First-principles data

NiAs-type PtBi [P63/mmc], averaged over orientations, single crystal with fully diffuse surfaces
functional: r²SCAN+SOC + a Boltzmann size-effect model
remark: not checked against measurements; its bulk resistivity comes from a calculation that missed its lab check
resistivity of a 5 nm wide square wire at 295 K: 37.8 uOhm cm
resistivity of a 10 nm wide square wire at 295 K: 26.5 uOhm cm
resistivity of a 20 nm wide square wire at 295 K: 20.9 uOhm cm
resistivity of a 50 nm wide square wire at 295 K: 17.7 uOhm cm

tetragonal SnP, single-crystalline, specularity parameter p = 0, average over crystal orientations
functional: r²SCAN+SOC + a Boltzmann size-effect model
remark: not checked against measurements; its bulk resistivity comes from a calculation that missed its lab check
resistivity of a 5 nm wide square wire at 295 K: 96.8 uOhm cm
resistivity of a 10 nm wide square wire at 295 K: 58.2 uOhm cm
resistivity of a 20 nm wide square wire at 295 K: 38.9 uOhm cm
resistivity of a 50 nm wide square wire at 295 K: 27.6 uOhm cm

B1 HfN, single-crystalline, specularity parameter p = 0, average over crystal orientations
functional: RPBE + a Boltzmann size-effect model
remark: not checked against measurements; its bulk resistivity comes from a calculation that missed its lab check; the phonons aren't converged
resistivity of a 5 nm wide square wire at 295 K: 27.1 uOhm cm
resistivity of a 10 nm wide square wire at 295 K: 20.1 uOhm cm
resistivity of a 20 nm wide square wire at 295 K: 16.8 uOhm cm
resistivity of a 50 nm wide square wire at 295 K: 15.0 uOhm cm

CuAu3 [Pm-3m], averaged over orientations, single crystal with fully diffuse surfaces
functional: PBEsol + a Boltzmann size-effect model
remark: not checked against measurements; its bulk resistivity comes from a calculation that missed its lab check
resistivity of a 5 nm wide square wire at 295 K: 26.5 uOhm cm
resistivity of a 10 nm wide square wire at 295 K: 15.8 uOhm cm
resistivity of a 20 nm wide square wire at 295 K: 10.3 uOhm cm
resistivity of a 50 nm wide square wire at 295 K: 6.94 uOhm cm

L12 VIr₃, J ∥ [101̄] on (111), single crystal, Fuchs-Sondheimer-type diffuse surfaces with p = 0
functional: r²SCAN + a Boltzmann size-effect model
remark: not checked against measurements; its bulk resistivity comes from a calculation that missed its lab check
resistivity of a 5 nm wide square wire at 295 K: 33.5 uOhm cm
resistivity of a 10 nm wide square wire at 295 K: 22.0 uOhm cm
resistivity of a 20 nm wide square wire at 295 K: 16.2 uOhm cm

rock-salt TaC [Fm3̄m, no. 225], J ∥ [11̄0] on (110), single crystal, Fuchs-Sondheimer-type diffuse surfaces with p = 0
functional: r²SCAN + a Boltzmann size-effect model
remark: not checked against measurements; its bulk resistivity comes from a calculation that missed its lab check; the phonons aren't converged
resistivity of a 5 nm wide square wire at 295 K: 34.6 uOhm cm
resistivity of a 10 nm wide square wire at 295 K: 27.3 uOhm cm
resistivity of a 20 nm wide square wire at 295 K: 23.9 uOhm cm

MgAlSi [Pnma, no. 62], J ∥ [11̄0] on (111), single crystal, Fuchs-Sondheimer-type diffuse surfaces with p = 0
functional: r²SCAN + a Boltzmann size-effect model
remark: not checked against measurements; its bulk resistivity comes from a calculation that missed its lab check
resistivity of a 5 nm wide square wire at 295 K: 109 uOhm cm
resistivity of a 10 nm wide square wire at 295 K: 68.6 uOhm cm
resistivity of a 20 nm wide square wire at 295 K: 47.9 uOhm cm

hexagonal WC [P6̄m2, no. 187], J ∥ [0001] on (101̄0), single crystal, Fuchs-Sondheimer-type diffuse surfaces with p = 0
functional: r²SCAN + a Boltzmann size-effect model
remark: not checked against measurements; its bulk resistivity comes from a calculation that missed its lab check
resistivity of a 5 nm wide square wire at 295 K: 53.8 uOhm cm
resistivity of a 10 nm wide square wire at 295 K: 34.4 uOhm cm
resistivity of a 20 nm wide square wire at 295 K: 23.8 uOhm cm